Computed values

DFT-r2SCAN run on tetragonal Sc5ZrRu4 (space group P4/mmm) finished: λ at the reflectance dip = 450 nm, dip reflectivity R_dip = 41 %